Computed values

Q: What does AM05 give for a (001) slab of face-centered cubic iridium (7.7 Å film)?
A: The density of states within about 0.2 eV of the Fermi energy is 1.525 states/eV per atom.

Task: estimate the PBE result for a (10-10) slab of Na2LiSn [P6_3/mmc] (8.7 Å film).
Answer: mean NN distance 2.947 Å, geometric slab thickness excluding atomic radii 7.064 Å and minimum interatomic distance 2.741 Å

Task: estimate the PBEsol result for In3Ga3As5Sb [P3m1].
Answer: computed HOMO-LUMO energy gap ΔEHL 0.000 eV

Q: What does LDA give for a sheet of HfSnSe2Te2 [Pm] (2 layers)?
A: The density of states within about 0.2 eV of the Fermi energy is 0.264 states/eV per atom.

Task: estimate the PBE result for a (11-20) slab of MgZnSSe [P3m1] (10.1 Å film).
Answer: ionization potential 6.00 eV

Task: estimate the optB88-vdW result for a (001) slab of W2Mo [I4/mmm] (14.2 Å film).
Answer: computed band-gap energy 0.00 eV

Task: estimate the HSE06 result for a freestanding sheet of FeNiI2Br2.
Answer: magnetic moment 1.00 μ_B/atom

Q: What does PBEsol give for the (111) surface of Be3Mn [Pm-3m] (5.6 Å film)?
A: The magnetic moment is 0.17 μ_B/atom.

Q: What does PBE+D4 give for the (0001) surface of alpha-quartz SiO2 [P3221] (7.3 Å film)?
A: The computed band-gap energy is 3.88 eV.
When bulk SiO2 (quartz, P3121) is measured, the band gap is 9.0 eV (approximate).

Q: What does PBEsol give for Ta_Hf in ordered Hf0.5Ti0.5Si2 [F222] (1 in 6) (remark: doubtful: it includes the strain energy of another functional's geometry)?
A: The substitution energy E_sub is -0.08 eV.

Q: What does PBE give for V_As^{0} in tetragonal diiron arsenide (24-atom cell)?
A: The density of states within about 0.4 eV of the Fermi energy is 0.932 states/eV per atom, the spin polarization ratio near the Fermi energy is -41.99 %, the net spin magnetic moment per cell is 29.47 Bohr magnetons and the maximum spin magnetic moment on a single atom is 2.618 Bohr magnetons.

Q: What does PBE+D3(BJ) give for a (11-20) slab of K2Be2AsP [P-6m2] (7.6 Å film) (remark: doubtful: it includes the strain energy of another functional's geometry)?
A: The specific surface energy is 0.77 J m-2.

Task: estimate the PBEsol result for AlScO3 [C2/m] (remark: doubtful).
Answer: directional harmonic mean hole mass ⟨1/mh*⟩⁻¹ 2.232 mₑ

Task: estimate the PBE result for the (111) surface of L12 TiZn3 [Pm-3m] (11.1 Å film).
Answer: work function Φ 3.88 eV

Task: estimate the PBE+D3(BJ) result for a (10-10) slab of ordered Ge0.75Si0.25 [P6_3mc] (3.4 Å film, hydrogen-capped).
Answer: computed band-gap energy 1.76 eV

Q: What does PBEsol give for a (110) thin film of cesium hexabromoplatinate (Cs2PtBr6) (about 8 Å thick, with H for the outermost Br)?
A: The computed band-gap energy is 2.57 eV.

Q: What does PBE+D3(BJ) give for a (11-20) slab of sodium bismuth sulfide (NaBiS2) [R-3m] (8.0 Å film)?
A: The electron affinity χ is 2.96 eV.

Q: What does RPBE give for a (0001) slab of LiAg2 [P-3m1] (13.7 Å film)?
A: The density of states within about 0.2 eV of the Fermi energy is 0.305 states/eV per atom.

Q: What does MACE-MPA-0 (machine-learned potential) give for GeHf2O6 [C2]?
A: The atomic volume is 17.4 Å3/atom.

Q: What does revPBE+D3(BJ) give for the (10-10) surface of wurtzite GeC [P63mc] (8.4 Å film, hydrogen-capped)?
A: The electron affinity χ is 1.45 eV.

Q: What does AM05 give for V_Si^{0} (site 5 of 5) in ordered Si0.5Ge0.5 [Cm] (30-atom cell, Si-rich) (remark: doubtful: it includes the strain energy of another functional's geometry)?
A: The E_form is 2.53 eV.

Q: What does r²SCAN give for a (111) slab of L12 AuCu3 (12.9 Å film)?
A: The density of states within about 0.2 eV of the Fermi energy is 0.255 states/eV per atom.

Q: What does MEAM (force field) give for L10 NiPd?
A: The B0 is 188 GPa.

Q: What does GLLB-SC give for a neutral S-on-Se antisite in Ga2SeS [P-6m2] (32-atom cell)?
A: The computed widest band gap in the vicinity of the Fermi level is 1.945 eV and the computed HOMO-LUMO energy gap ΔEHL is 1.945 eV.

Task: estimate the r²SCAN result for HfVO4 [I41md].
Answer: density of states within about 0.4 eV of the Fermi energy 0.263 states/eV per atom, spin polarization ratio near the Fermi energy 99.94 % and maximum spin magnetic moment on a single atom 1.041 Bohr magnetons

Task: estimate the PBE result for Sn_Si (next to 4 Al, 1 Si and 5 W) in W2AlSi3 [P4mm] (1 in 12).
Answer: substitution energy E_sub 1.67 eV

Task: estimate the RPBE result for a neutral Sn-on-Ge antisite (site 1 of 3) in SnGe [P3m1] (24-atom cell).
Answer: density of states within about 0.4 eV of the Fermi energy 0.121 states/eV per atom

Task: estimate the SevenNet-l3i5 (machine-learned potential) result for Co2PtNi3Si6 [Pm].
Answer: B0 185 GPa

Task: estimate the PBEsol result for a neutral In vacancy (site 1 of 2) in InAl2N3 [P3m1] (36-atom cell, from the pure elements).
Answer: E_form 5.87 eV

Q: What does LDA give for a freestanding sheet of skippenite (Bi2Se2Te) (2 layers)?
A: The ionization potential is 5.72 eV.

Task: estimate the r2SCAN+rVV10 result for CdMg3S3Se [R3m].
Answer: atomic volume 23.9 Å3/atom

Q: What does rSCAN give for ordered Ba0.25Sr0.75S [Pm-3m] (remark: doubtful: it includes the strain energy of another functional's geometry)?
A: The energy relative to the composition-weighted average of SrS and BaS in their Fm-3m forms is 29.37 meV/atom.